DFT results

We ran HSE on Hf4Ta4SiGe3 in Amm2 and found that its energy of formation is -0.69 eV per atom.
When Rb4H2O2BrCl in Pm, no. 6 is calculated with SevenNet-0 (machine-learned potential), the energy of formation is -1.58 eV per atom.
When ordered Ge0.8Si0.2 in C2/m, no. 12 is calculated with GGA-PBEsol, the energy of formation is 0.01 eV per atom.
We ran GGA-PBEsol on Sc2HfN2 in R-3m, no. 166 and found that its energy of formation is -1.65 eV per atom.
We ran GGA-PBEsol on Ti3NbAl4 in Pm, no. 6 and found that its energy of formation is -0.36 eV per atom.
When strontium zinc oxide (SrZnO2) in P3121, no. 152 is calculated with r2SCAN+D3(BJ), the energy of formation is -2.33 eV per atom.
We ran TPSS on TaW2Si6 in C222, no. 21 (remark: doubtful: it includes the strain energy of another functional's geometry) and found that its energy of formation is -0.41 eV per atom.
We ran PET-OMat-S (machine-learned potential) on Ta4Pt in R-3m, no. 166 and found that its energy of formation is -0.19 eV per atom.
When Zn2SiS4 in Fd-3m is calculated with GGA-PBEsol, the energy of formation is -0.55 eV per atom.
When LaRh2In2B in P4/mmm, no. 123 is calculated with PET-OMat-S (machine-learned potential), the energy of formation is -0.48 eV per atom.
When Nb5Pt3 in Cmmm, no. 65 is calculated with r²SCAN, the energy of formation is -0.51 eV per atom.
When TaPt2 in Immm is calculated with rVV10, the energy of formation is -0.71 eV per atom.
When PbSi3CGe3 in Pmm2, no. 25 is calculated with r²SCAN, the energy of formation is 0.27 eV per atom.
We ran r²SCAN on BeCd2Te3 in Cc, no. 9 and found that its energy of formation is -0.51 eV per atom.
We ran HSE on Ti6CSb2 in P-62m, no. 189 (remark: doubtful: it includes the strain energy of another functional's geometry) and found that its energy of formation is -0.54 eV per atom.
When KSbS in P21/m is calculated with MACE-MPA-0 (machine-learned potential), the energy of formation is -0.65 eV per atom.